Calculated properties

β-Si3N4(0001) with 6.0 F and 6.0 NH per nm², C atom (in CH3; bonded to 3 H, and to Si of the surface) of reacted AlMe2(OiPr) (split into C4H10AlFO (with F from the slab, on F) and CH3 (on Si)), coverage 0.67 per nm² | r2SCAN ΔSCF on r2SCAN+rVV10 geometries (remark: its lab check passed, but had no case like this; other products may be lower) | C 1s core-electron binding energy (CEBE) from the adsorbate-free substrate's vacuum level on a scale anchored to one measured line: 289.19 eV
a-SiO₂ (4.1 Si-CH₃/nm²), C atom (in C2H4; bonded to 2 H and C, and to Si of the surface) of reacted C2H4 (turned into C3H7 (with CH3 from the slab, on Si)), coverage 0.69 per nm² | r2SCAN ΔSCF on r2SCAN+rVV10 geometries (remark: its lab check passed, but had no case like this; one small patch, and a learned potential made the glass; other products may be lower) | C 1s core-electron binding energy (CEBE) from the adsorbate-free substrate's vacuum level on a scale anchored to one measured line: 289.35 eV